Computed values

SiHI2/CoSi2(111) (Si termination, CO precoverage 3.6 nm⁻²), 1.12 nm² cell
functional: RPBE//rev-vdW-DF2
remark: the same calculation in rev-vdW-DF2 missed its lab check on clean surfaces; an adsorbed state may be short-lived
adsorption energy difference from the bare surface (positive if weaker): 0.52 eV

CH3CH2I on Rh(111) in the presence of preadsorbed EtCp (1.9 ligands/nm²), 1.57 nm² cell
functional: r2SCAN+rVV10//rev-vdW-DF2
remark: the same calculation in rev-vdW-DF2 missed its lab check on clean surfaces; the slab's lower magnetic state isn't used; the clean surface's cell may differ in width
adsorption energy difference from the bare surface (positive if weaker): 0.29 eV

CH3 adsorbed on Ru(0001) precovered with 1.3 hfac per nm², 1.59 nm² cell, hfac: hexafluoroacetylacetonate
functional: rev-vdW-DF2
remark: this method missed its lab check on clean surfaces; the clean surface's cell may differ in width
adsorption energy difference from the bare surface (positive if weaker): -0.07 eV

atomic N adsorbed on Mo(110) precovered with 1.1 PhMe per nm², 1.75 nm² cell
functional: r2SCAN+rVV10//rev-vdW-DF2
remark: the same calculation in rev-vdW-DF2 missed its lab check on clean surfaces; the clean surface's cell may differ in width
adsorption energy difference from the bare surface (positive if weaker): -0.05 eV

Al(C2H5)3 adsorbed on Al/Sc-terminated Al3Sc(111) precovered with 6.9 Br per nm², 1.16 nm² cell
functional: optB88-vdW//rev-vdW-DF2
remark: the same calculation in rev-vdW-DF2 missed its lab check on clean surfaces; it binds differently on the clean surface
adsorption energy difference from the bare surface (positive if weaker): 0.67 eV

Ni(CH2CHCH2)Cp adsorbed on Ni/Si-terminated NiSi(111) precovered with 4.3 I per nm², 1.16 nm² cell
functional: RPBE//rev-vdW-DF2
remark: the same calculation in rev-vdW-DF2 missed its lab check on clean surfaces; it binds differently on the clean surface
adsorption energy difference from the bare surface (positive if weaker): 1.34 eV

SiH3N(CH3)2/TaSi2(10-12) (Si termination, N(CH3)2 precoverage 3.9 nm⁻²), 1.53 nm² cell
functional: r2SCAN+rVV10//rev-vdW-DF2
remark: the same calculation in rev-vdW-DF2 missed its lab check on clean surfaces; an adsorbed state may be short-lived; it may split as it lands; it binds differently on the clean surface
adsorption energy difference from the bare surface (positive if weaker): 1.41 eV

SiHCl3 on Si-terminated C54 TiSi2(111) with preadsorbed CH3CH(CH3)O (4.4 nm⁻²), 1.36 nm² cell
functional: optB88-vdW//rev-vdW-DF2
remark: the same calculation in rev-vdW-DF2 missed its lab check on clean surfaces; the surface itself rearranges; the layer rearranges into a lower form than its reference; a pose with a barely broken bond is lower; an adsorbed state may be short-lived; the search may have missed a lower arrangement of the layer
adsorption energy difference from the bare surface (positive if weaker): 0.05 eV

Al(CH3)2Cl adsorbed on Al/Ni-terminated NiAl(110) precovered with 3.0 Me-amd per nm², 1.64 nm² cell, Me-amd: N,N'-dimethylacetamidinate
functional: rev-vdW-DF2
remark: this method missed its lab check on clean surfaces; the clean surface's cell may differ in width; it binds differently on the clean surface
adsorption energy difference from the bare surface (positive if weaker): 0.69 eV

HI adsorbate on Al-terminated Al3Ta(110) bearing 6.5 I atoms nm⁻², 1.4 nm² cell
functional: rev-vdW-DF2
remark: this method missed its lab check on clean surfaces; an adsorbed state may be short-lived; the layer has a lower arrangement that the search missed
adsorption energy difference from the bare surface (positive if weaker): 0.05 eV

SiH2I2 adsorbed on Si-terminated MnP-type RhSi(011) (axes b < a < c) precovered with 8.8 Cl per nm², 1.58 nm² cell
functional: rev-vdW-DF2
remark: this method missed its lab check on clean surfaces; an adsorbed state may be short-lived; it may split as it lands; it binds differently on the clean surface
adsorption energy difference from the bare surface (positive if weaker): 0.05 eV

adsorbed SiI3 on the Ni-terminated δ-phase Ni2Si(100) slab (lattice parameters b < a < c) with a preadsorbed Si coverage of 13.4 nm⁻², 1.05 nm² cell
functional: RPBE//rev-vdW-DF2
remark: the same calculation in rev-vdW-DF2 missed its lab check on clean surfaces; the surface itself rearranges; an adsorbed state may be short-lived
adsorption energy difference from the bare surface (positive if weaker): 1.07 eV

chemisorbed O atom on cyclopentadienyl-modified Ir(111) (1.2 ligands/nm²), 1.61 nm² cell
functional: RPBE//rev-vdW-DF2
remark: the same calculation in rev-vdW-DF2 missed its lab check on clean surfaces; the clean surface's cell may differ in width
adsorption energy difference from the bare surface (positive if weaker): 0.04 eV